DFT (PBE) gives InAl3Sb4 [Pmm2] a lattice constant a of 4.482 Å, a lattice constant b of 8.955 Å and a lattice constant c of 6.309 Å.